Calculated properties

the gas-phase oxidative addition Rh(acac)(cod) + CH3OH → RhH(CH3O)(acac)(cod), acac: acetylacetonate, cod: 1,5-cyclooctadiene by ωB97M-V//ωB97X-D3(BJ) -> Eckart tunneling correction factor for the highest transition state at 100 °C 2.8, Eckart tunneling correction factor for the highest transition state at 200 °C 1.8, Eckart tunneling correction factor for the highest transition state at 300 °C 1.5, Eckart tunneling correction factor for the highest transition state at 400 °C 1.3
amorphous In-Ga oxide (In:Ga = 1:1), O atom (bonded to 2 In and 1 Ga at 1.79 to 2.17 Å), defect-free, quenched sample 7 by LAK on r2SCAN geometries (remark: such values missed their lab check; a learned potential made the glass) -> C_Q (e²qQ/h) of ¹⁷O 4.99 MHz
gaseous Ni(OH), name: hydroxonickel by G0W0@ωB97X-D3(BJ)//ωB97X-D3(BJ) (remark: not checked against measurements) -> vertical ionization energy from occupied level 1 (counted from the HOMO, degenerate levels as one) 8.0 eV, vertical ionization energy from occupied level 2 (counted from the HOMO, degenerate levels as one) 9.0 eV, vertical ionization energy from occupied level 3 (counted from the HOMO, degenerate levels as one) 9.1 eV, vertical ionization energy from occupied level 4 (counted from the HOMO, degenerate levels as one) 9.4 eV, vertical ionization energy from occupied level 5 (counted from the HOMO, degenerate levels as one) 9.7 eV, vertical ionization energy from occupied level 6 (counted from the HOMO, degenerate levels as one) 9.8 eV
interstitial O near the SiO₂/4H-SiC interfaces on both polar faces, 2.0 Å into the amorphous SiO2 from interface 2, the C face, (000-1), of 4H-SiC against SiO2, bonded to 1 O + 1 Si at charge 0, bonded to 2 Si at charge -2 by HISS (remark: one site in one model; shallow levels aren't counted; its rebonding leaves an atom further out short of a bond; its depth differs with its charge) -> thermodynamically stable charge state with E_F at the 4H-SiC valence band maximum 0.00 e, defect charge state with the Fermi level at the conduction band edge of 4H-SiC -2 e
amorphous HfO₂ layer between (001)-oriented TiN electrodes, added F atom (bonded to 1 Ti at 2.03 Å and 2 Hf at 2.10 to 2.24 Å; 1.7 Å into the amorphous HfO2 from the electrode's outer plane) at interstitial F (1.7 Å into the amorphous HfO2 from the electrode's outer plane) in a stack by r2SCAN ΔSCF (remark: atoms' shifts narrowly missed their lab check; one small model of the interface; the stack has a lower, rebuilt form; includes a wider rearrangement of the stack; atoms move off their sites; the oxide's binding energies are probably too high) -> F 1s BE (vs. E_F, calibrated to one measured line) 686.42 eV
hydroxylated monoclinic ZrO2(-111), with 4.5 bridging OH per nm², I atom (bonded to C, and to Zr of the surface) of intact adsorbed EtI, coverage 0.75 per nm² by r2SCAN ΔSCF on r2SCAN+rVV10 geometries (remark: not checked against measurements) -> core-level I 3d5/2 binding-energy shift (relative to I bonded to C in gaseous EtI) -0.63 eV, initial-state part of the I 3d5/2 shift (relative to I bonded to C in gaseous EtI) 0.69 eV, final-state (screening) part of the I 3d5/2 shift (relative to I bonded to C in gaseous EtI) -1.32 eV
gaseous GaMe2(iPr), name: isopropyldimethylgallium by binary-encounter-Bethe (BEB) theory on G0W0 levels//ωB97X-D3(BJ) (remark: this method missed its lab check) -> peak value of the total electron ionisation cross-section Q_ion 19.0 Å²
fluorinated anatase TiO₂(101) at an F density of 10.3 per nm², reaction Ti* + 4 F* + HNMe2(g) → Ti vacancy + TiF3(NMe2)(g) + HF(g) at a top Ti atom (originally bonded to 4 O and 2 F), 1.16 nm² cell by RPBE//r2SCAN+rVV10 (remark: r2SCAN+rVV10 missed its lab check on which materials etch) -> overall ΔE per removed atom 2.07 eV
the reaction CH3CH2OH* → CH3CHOH* + H* on Mo(110) precovered with 10.7 CO per nm², 1.12 nm² cell by rev-vdW-DF2 (remark: not checked against measurements; includes a transfer of charge that depends on the cell, and is probably overstated) -> reaction energy relative to isolated adsorbed species, without coadsorbate interactions 0.04 eV
shorted metal/ferroelectric/metal capacitor with a tetragonal PbTiO₃ (001) film (space group P4mm) between a SrO-ended SrRuO₃(001) bottom contact and an Ag(001) top contact, 17 cation planes thick, ending in TiO2, cubic perovskite SrRuO3 and fcc Ag strained to fit the film, abrupt single-domain model, polarized away from the top interface, reached by spontaneous reversal from the opposite polarity, at the interface that the polarization points toward by r2SCAN+rVV10 (remark: not checked against measurements; the top electrode is strained by up to 5.0%; the film reconstructed here) -> areal number density of film Ti to electrode O contacts 6.6 per nm², length of the shortest contact between titanium in the film and oxygen in the electrode 1.80 angstrom, ⟨d⟩ of Ti(film)–O(electrode) contacts 1.80 angstrom, areal number density of film O to electrode Sr contacts 26.6 per nm², length of the shortest contact between oxygen in the film and strontium in the electrode 2.98 angstrom, ⟨d⟩ of O(film)–Sr(electrode) contacts 2.98 angstrom
the reaction Al(C2H5)2(acac)* → Al(C2H5)2* + acac* on Al/Cu-terminated θ-CuAl2(101), acac: acetylacetonate by harmonic transition-state theory on r2SCAN+rVV10//rev-vdW-DF2 (remark: the same calculation in rev-vdW-DF2 missed its lab check on barriers; the barrier may be far too high, as the path may not begin at the reactant's lowest pose; DFT didn't follow the whole path) -> log10 of the forward rate constant in s⁻¹ at 200 °C 5.3, log10 of the forward rate constant in s⁻¹ at 300 °C 6.9, log10 of the forward rate constant in s⁻¹ at 400 °C 7.9, base-10 logarithm of the per-site reverse rate constant in s⁻¹ at 300 °C and unit coverages 6.6, log10 of the reactive sticking coefficient at 300 °C -1.6
GaN(0001):F (3 F per 4 top Ga), etch step *GaF + *N + HF(g) + HF(g) → *GaF-F + *N-H + HF(g), where F is shared with Ga (HF splitting its H-F bond over GaF and N, with a second HF as the proton's relay), at a site where one N atom starts bonded to Ga at 1.95, Ga at 1.97, Ga at 1.98, Ga at 1.99 Å, 1.05 nm² cell by ωB97M-V//r2SCAN+rVV10 (remark: not checked against measurements; other bonds change too; the polar slab has an unscreened field) -> net reaction energy including product desorption, relative to the separated reactants -0.83 eV
Si₀.₅Ge₀.₅(100)-(2×1):Cl (one Cl per dimer atom), etch step (*Si)GeCl3 → *SiCl + GeCl2(g) (GeCl2 leaving; once the site has reacted with 2 HCl), at the Ge that starts bonded to Cl at 2.15, Cl at 2.15, Cl at 2.15 and Si at 2.43 Å, whose 2.15 Å bond breaks, whose 2.43 Å bond breaks, 1.22 nm² cell by r2SCAN+rVV10 (remark: includes the strain of a crowded layer; one random arrangement of the alloy) -> difference in outward supercell dipole between the transition state and the starting surface (TS minus surface) 0.03 e Å, TS Hirshfeld charge (reacting Si atom) 0.07 e, TS Hirshfeld charge (reacting Ge atom) 0.28 e, TS Hirshfeld charge (reacting Cl atom) -0.07 e
α-cristobalite SiO₂(101) surface with 4.9 single silanol groups per nm², band of the O-H stretch of weakly hydrogen-bonded OH bonded to Si (one mode per cell) at the reacting site after the step O-H* + Si(nPr)(OMe)3 → O-Si(OMe)3* + C3H8, 1.6 nm² cell by rev-vdW-DF2 (remark: not checked against measurements; the product may have lower forms) -> absolute IR intensity A per cell (E-field perpendicular to the surface) 7.8 km/mol
cubic In₂O₃, molybdenum-oxygen pair (Mo_{In}–Oᵢ), charge +1, C1 symmetry, atom: the defect's O, with 1 Mo, 2 In and 4 O as neighbours by r²SCAN -> on-site IFC along the stiffest principal axis (rest of the lattice fixed) 31.6 eV/Å², on-site IFC (intermediate axis, other atoms fixed) 13.8 eV/Å², lowest eigenvalue of the single-atom Hessian (all other atoms frozen) 4.58 eV/Å²
amorphous In-Zn oxide (In:Zn = 5:1), In atom (with a share of the trapped electrons; neighbours O at 2.07, 2.15, 2.23 and 2.28 Å; nearest metal In at 2.83 Å; 3.31 Å from the defect) at interstitial H (charge -1; as a hydroxyl; nearest metals In at 2.6 Å, In at 3.0 Å, In at 3.0 Å, In at 3.3 Å and In at 3.3 Å) by r2SCAN ΔSCF (remark: not checked against measurements; a learned potential made the glass; the structure isn't a minimum in HSE06; it may ionize in a larger cell; metals trap two of the electrons, and in HSE06 such forms are almost never as stable as charge +1; includes a lasting rearrangement of the glass; without the cell's charged background, about 0.2 eV higher per unit of positive charge) -> ΔBE(In 3d) relative to the In mean in the defect-free film -0.21 eV